DFT results

(100) Ga5P4Sb surface (space group I-4), 17.6 Å thick film; r2SCAN; ionization energy 4.9 eV
Fe2Co3, (0001)-oriented slab, roughly 8 Å in thickness, a {111} face of the cubic parent, outermost cobalt substituted with manganese; PBEsol+DMFT; largest lasting moment of a d shell in the paramagnet 3.878 μB; largest instantaneous moment of a d shell 3.971 μB